First-principles data

InPd₂Ni₂Au₂Ge (P3m1), P = 6 GPa by SevenNet-l3i5 (machine-learned potential) → mean atomic volume 16 Å³ per atom
TlTe (I4/mcm) by PET-OMat-S (machine-learned potential) (remark: without LO-TO splitting) → top zone-centre optical mode 140 cm^-1
diantimony triselenide (Sb₂Se₃), two-dimensional (2D) nanosheet by DFT-PBEsol → electron effective mass 0.12 mₑ
palmierite-type Ba3Nb2O8 (R-3m), +4.5% uniaxial strain along [1-100] by MACE-MPA-0 (machine-learned potential) → energy relative to the unstrained structure 2.082 meV/atom, uniaxial stress (tension positive) 1.011 GPa
MoTaSe₄ (Pmmn), (010) in-plane biaxial strain of -1.5% by PBE+D3(BJ) (remark: doubtful) → D(E) averaged from about 0.4 eV below to about 0.4 eV above E_F 0.494 states/eV per atom
CuGe₂Zn₃O₆ (P4mm), P = 1.5 GPa by DFT (LDA) (remark: doubtful) → D(E) averaged from about 0.4 eV below to about 0.4 eV above E_F 0.161 states/eV per atom
GaSbSe₂Te, two-dimensional (2D) nanosheet, biaxial strain ε_∥ = +3% by PET-MAD-S 1.6 (machine-learned potential) (remark: without LO-TO splitting) → top zone-centre optical mode 203 cm^-1
ordered SrHf₀.₅Zr₀.₅O₃ (P2₁/c), (001) in-plane biaxial strain of +2.4% by HSE06@PBE → computed lowest direct bandgap 5.486 eV
MgC6 (P6/mmm) by PET-OMat-S (machine-learned potential) → mean atomic volume 18 Å³ per atom
Pt3In3Sn2 (Pmm2), -0.5% biaxial strain in the (100) plane by DFT-PBE (remark: doubtful: the k-mesh, or the interpolation on it, may be too coarse) → lattice parameter along the a axis 3.042 Å, b-axis length 8.582 Å, c 7.053 Å, calculated density 10.53 g/cc, mean nearest-neighbour distance 2.792 Å, minimum distance from In to its nearest neighbors 2.767 Å
Ca2Zn3O5 (R3m) by DFT (LDA) → direction-averaged hole mass m_h (harmonic mean) 0.957 mₑ
SnPbO₂ (P4mm) by GW (G₀W₀@PBE) → computed lowest direct bandgap 2.323 eV